Simulation summary

compound, space group, system, method, remark, result
SrCaSn, #216, -, hybrid DFT (HSE06), -, a-axis length 7.781 Å; density 3.474 g cm⁻³; mean nearest-neighbour (NN) spacing 3.369 Å; shortest interatomic distance 3.369 Å
CaPdAgSi2, I-4m2, "(100) surface, 6.3 Å film", DFT (r2SCAN), doubtful, density of states within about 0.2 eV of the Fermi energy 0.590 states/eV per atom
ordered Mg₀.₇₅Hg₀.₂₅Se, #215, -, mBEEF, -, formation enthalpy -1.1 eV atom⁻¹
InGaAl₃P₅, #44, -, optPBE-vdW, doubtful: it includes the strain energy of another functional's geometry, formation enthalpy -0.6 eV atom⁻¹
Ti₂ZnO, #11, "neutral zinc monovacancy, 32-atom host supercell, chemical potentials taken from the elemental phases", r2SCAN+D3(BJ)-ATM, -, defect formation enthalpy ΔH_f 2.4 eV
Zr₄N₃, #2, "phosphorus substituting for nitrogen (site 1 of 2), 1 out of 12", DFT (r2SCAN), -, substitution energy 2.5 eV
CaMnF₆, #12, -, DFT (PBEsol), -, net magnetic moment μ 0.4 μB per atom
In₂Al₃P₄Sb, #8, "(010) surface plane, 4.1-Å-thick slab", hybrid DFT (HSE06), -, ionization potential (IP) 6.0 eV
columbite-type stannic oxide, -, "copper substituting for tin, 1 out of 16", DFT-LDA, doubtful: it includes the strain energy of another functional's geometry, substitution energy 6.4 eV
SrNi₄SbAs₂, #123, "neutral interstitial oxygen atom, 32 atoms per supercell", DFT (r2SCAN), -, displacement d_max of the most displaced host atom 0.404 Å
AgAlSiSe₄, #82, -, TASK, -, electron effective mass m* 0.28 m_e
shortite Na₂Ca₂C₃O₉, -, "chlorine substituting for oxygen (site 3 of 4), dopant: Cl, 5.56%", mTASK, -, total magnetization of the cell 1 μ_B; maximum local spin moment 0.351 μ_B
Y₃Au₂Ag₃, #189, -, WC, doubtful: it includes the strain energy of another functional's geometry, formation enthalpy -0.6 eV atom⁻¹
Ga₂AlAs₃, #5, "(100) surface plane, 6.0-Å-thick slab", DFT-LDA, -, ionization potential (IP) 5.2 eV
ScCu₄Al, #216, "silicon substituting for aluminum, 1 out of 4", SOGGA, -, density of states within about 0.4 eV of the Fermi energy 0.274 states/eV per atom
In₂AlSb₃, #8, "(010) surface plane, 8.6-Å-thick slab", HSE12s+SOC, -, workfunction 4.4 eV